At the r2SCAN+SOC level, conduction-band electrons in Ti3Sr2O8 in C2/m shows a Seebeck coefficient at room temperature and a carrier concentration of 1e+18 cm⁻³ of -703 μV K⁻¹, a Seebeck coefficient at room temperature and a carrier concentration of 1e+19 cm⁻³ of -505 μV K⁻¹, a Seebeck coefficient at room temperature and a carrier concentration of 1e+20 cm⁻³ of -310 μV K⁻¹ and a Seebeck coefficient at room temperature and a carrier concentration of 1e+21 cm⁻³ of -129 μV K⁻¹.